{"compound": "boundary diffusion of Cl along the Σ5 (001) TGB in face-centered cubic Cu", "method": "r²SCAN", "remark": "this method missed its lab check", "Em of the Cl–vacancy complex on Cu sites, ∥ [310] [eV]": 0.92, "Em of the Cl–vacancy complex on Cu sites, ∥ [-130] [eV]": 0.92}